Computed values

We ran r²SCAN+rVV10 on the reaction SiH3CH3(g) → SiH2CH3* + H* (dissociative adsorption) at the two atoms of one dimer (bare Si and bare Si) on bare Si(001)-2×1 surface (2.36 nm² slab cell) and found that its Si-Si distance at the transition state (a bond that the reaction forms) is 2.81 Å, its H-Si distance at the transition state (a bond that the reaction forms) is 1.58 Å, its Si-H distance at the transition state (a bond that the reaction breaks) is 1.76 Å and its lower bound on the transition state's imaginary frequency is 169 cm-1.